chlorinated monoclinic HfO2 (-111) slab, with terminal Cl at 2.3 per nm² and bridging Cl at 6.9 per nm², etch step *HfCl2 + *O + HF(g) + HF(g) → *HfCl2-F + *O-H + HF(g), where F is shared with Hf (HF splitting its H-F bond over HfCl2 and O, with a second HF as the proton's relay), at a site where one Hf atom starts bonded to O at 1.98, O at 2.03, O at 2.06, O at 2.17, O at 2.31, Cl at 2.42, Cl at 2.73 Å, 1.31 nm² cell; r2SCAN+rVV10 (remark: includes the strain of a crowded layer); QTAIM charge of the reacting Hf atom in the transition state 2.66 e; QTAIM charge of the reacting O atom in the transition state -1.36 e
diamond(111) surface, elsewhere covered by H, reaction PH2* → PH* + H* (decomposition of an adsorbed fragment; the group's H moves to a surface C atom that is two bonds from its site) at two neighbouring top atoms (C-PH2 and bare C), 0.88 nm² supercell; r2SCAN+rVV10; zero-point energy correction to the activation energy -0.07 eV; zero-point correction to the reaction energy 0.07 eV
protolytic elimination of HCl from Sn(OH)Cl3 + H2O to form Sn(OH)2Cl2 in the gas phase; r2SCAN-D4//ωB97X-D3(BJ); enthalpy change of the reaction at 298 K 52.0 kJ/mol
orthorhombic iridium monosilicide [Pnma], Cl bound to the Si vacancy, Cl coordinated by 6 Ir and 2 Si, vacancy formation energy included, Cl from HCl releasing H2, removed Si referenced to elemental Si; RPBE on rescaled r2SCAN geometries (remark: not checked against measurements); dissolution energy neglecting zero-point vibrations 4.87 eV; ZPE-corrected solution energy (ZPE from r2SCAN) 4.86 eV
α-cristobalite SiO2(101) with single silanols (one OH per surface Si) at 4.9 per nm², reaction O-VO(OiPr)2* + H2O + H2O → O-VO(OH)(OiPr)* + iPrOH + H2O (co-reactant's ligand exchange; following O-H* + VO(OiPr)3 → O-VO(OiPr)2* + iPrOH; the grafted V is bonded to one O of the surface), 1.63 nm² surface cell; ωB97M-V//r2SCAN+rVV10 (remark: not checked against measurements); E_coads of both molecules before reaction, negative = bound -1.26 eV; reaction energy from separated reactants to separated products 0.41 eV; E(separated products, best site found) − E(separated reactants) 0.33 eV; reaction energy excluding product desorption (separated reactants to adsorbed products) -0.78 eV; E(both gaseous products desorbed) − E(both adsorbed) 1.18 eV
amorphous Ta2O5 with 4.7 OH groups/nm², N atom (in C8H26HfN4; bonded to H, 2 C and Hf; donating an H bond to O; one of 2 alike) of reacted Hf(NMe2)4 (turned into C8H26HfN4 (with H2 from the slab, on O)), θ = 0.79 nm⁻²; r2SCAN on r2SCAN+rVV10 geometries (remark: one small patch, and a learned potential made the glass; the surface is metastable, as it has a lower form; other products may be lower); ground-state Bader charge of N -1.24 e; QTAIM charge of N in the presence of the core hole, including the hole's charge -1.22 e; Bader electrons gained by the adsorbate upon core-hole creation (overestimates the charge transfer) 0.10; CLS_max − CLS_min for N 1s over like atoms (initial state) 0.24 eV
amorphous indium gallium oxide with an atomic In:Ga ratio of 3:1, In atom (bonded to 6 O; 3.91 Å from the defect) at interstitial H (charge -1; as H on metal; nearest metals In at 1.8 Å, In at 1.9 Å, Ga at 2.8 Å, In at 3.1 Å and In at 3.4 Å); HSE06 on r2SCAN geometries (remark: such values missed their lab check, which had only other elements; a learned potential made the glass; usually not the lowest form at this charge); C_Q (e²qQ/h) of ¹¹⁵In 219 MHz
Si2N2O, recoiling Si atom, sinoite structure, axes c < b < a, bonded to 3 N and 1 O, 200-atom cell at 0 K, kicked about 3° off the line of one of its bonds, away from that neighbour, 68° from pointing at a bonded neighbour, 81° from the c axis, on a line that passes 1.6 Å from the N atom 0.7 Å ahead, one trajectory after a recoil of 42.8 eV; r2SCAN molecular dynamics; number of nitrogen vacancies remaining 0.00; number of oxygen vacancies remaining 0.00; number of silicon vacancies remaining 1; total number of atoms left in interstitial, off-lattice or antisite positions 4; like-atom replacement count 0.00; final displacement of the primary knock-on atom 5.6 Å